- c-boron nitride, B on the N site, charge +1, spin 1/2, about Cs symmetry, nucleus: N with 4 B at 1.55 to 1.57 Å, 2.54 Å from the atom with the most spin, mean of 2 alike: hybrid DFT (HSE06) (remark: the ground state is unsure) isotropic ¹⁴N hyperfine coupling a 7.06 MHz, axial ¹⁴N hyperfine coupling b (A∥ = a + 2b) 2.49 MHz, quadrupole coupling eQVzz/h of ¹⁴N 0.23 MHz, field-gradient asymmetry η 0.32, net spin on the atom (in its Voronoi cell) 0.039 electrons, net s spin on the atom (in its PAW sphere) 0.003 electrons
- wurtzite aluminum nitride (P63mc), Cr on the Al site, charge -1, spin 2, about C3v symmetry, nucleus: N with 3 Al at 1.83 to 1.85 Å and 1 Cr at 2.07 Å, 2.07 Å from the atom with the most spin, mean of 3 alike: DD-PBE0 on HSE06 geometries isotropic ¹⁴N hyperfine coupling a -0.47 MHz, axial ¹⁴N hyperfine coupling b (A∥ = a + 2b) -0.37 MHz, quadrupole coupling eQVzz/h of ¹⁴N 0.42 MHz, net spin on the atom (in its Voronoi cell) 0.055 electrons
- hexagonal gallium nitride, Mo on the Ga site, charge +2, spin 1/2, about Cs symmetry, nucleus: N with 1 Mo at 1.93 Å and 3 Ga at 2.03 Å, 1.93 Å from the atom with the most spin: DD-PBE0 on HSE06 geometries isotropic ¹⁴N hyperfine coupling a -2.31 MHz, axial ¹⁴N hyperfine coupling b (A∥ = a + 2b) 2.69 MHz, quadrupole coupling eQVzz/h of ¹⁴N 0.71 MHz, net spin on the atom (in its Voronoi cell) 0.044 electrons
- sinoite (disilicon dinitride oxide), Cr on the Si site, charge +1, spin 1/2, about C1 symmetry, nucleus: N with 1 Cr at 1.75 Å and 2 Si at 1.77 Å, 1.75 Å from the atom with the most spin: DD-PBE0 on HSE06 geometries isotropic ¹⁴N hyperfine coupling a -13.3 MHz, axial ¹⁴N hyperfine coupling b (A∥ = a + 2b) -6.67 MHz, quadrupole coupling eQVzz/h of ¹⁴N 0.46 MHz, net spin on the atom (in its Voronoi cell) -0.124 electrons
- m-hafnium oxide, N in an interstitial position adjacent to Zr on the Hf site, charge 0, spin 1/2, about C1 symmetry, nucleus: N with 1 O at 1.38 Å, 2 Hf at 2.18 to 2.21 Å and 1 Zr at 2.73 Å, part of the defect and with the most spin: DD-PBE0 on HSE06 geometries (remark: this charge is never the stable one) isotropic ¹⁴N hyperfine coupling a 22.6 MHz, axial ¹⁴N hyperfine coupling b (A∥ = a + 2b) 37.1 MHz, quadrupole coupling eQVzz/h of ¹⁴N -6.21 MHz, net spin on the atom (in its Voronoi cell) 0.691 electrons
- β-Si3N4 (P63/m), vanadium (V, which isn't a vacancy) on Si's site, charge -1, spin 1, about Cs symmetry, nucleus: N with 2 Si at 1.69 Å and 1 V at 1.94 Å, 1.94 Å from the atom with the most spin: r²SCAN on HSE06 geometries (remark: in a test radical the isotropic part was over 25% off the all-electron value) isotropic ¹⁴N hyperfine coupling a -3.31 MHz, axial ¹⁴N hyperfine coupling b (A∥ = a + 2b) 0.08 MHz